Computed values

r2SCAN gives orthorhombic V2Fe3Pt3 (#21) (remark: doubtful) a net magnetic moment of 0.69 μB per atom.
HSE06 predicts that Co2Ni3 (I4/mmm) has a net magnetic moment of 1.22 μB per atom.
PBEsol predicts that the (0001) rhombohedral Fe6ZrGe4 surface (#166) (slab thickness = 6.6 Å) (remark: not the ground state) has a net magnetic moment of 1.14 μB per atom.
HSE06 predicts that MnC2O6 (R-3) has a net magnetic moment of 0.33 μB per atom.